Computed values

| crystal | symmetry | system | theory | result |
|---|---|---|---|---|
| Co5Ga3 | Immm | double counting: fixed, kelvin: 600 | PBEsol+DMFT at 600 K with a fixed double counting, paramagnetic | paramagnetic DMFT band gap 0.0 eV; ratio of the DMFT effective mass to the band mass 2.9; DMFT-calculated electronic heat capacity coefficient per f.u. 96.1 mJ/(mol K²); largest long-lived local moment along one axis in paramagnetic DMFT 1.1 μ_B; max. local √⟨m_z²⟩ (DMFT) 1.66 μ_B |
| BaBe(PO4)F | Cc | - | DD-r2SCANH with spin-orbit coupling | computed Eg 10.41 eV |
| Zr2MoAl3 | P63/mmc | - | r²SCAN | V/N 17.9 Å^3/atom |
| Zr7Ni2Te2 | Imm2 | - | r²SCAN | formation energy from the elements -0.56 eV per atom |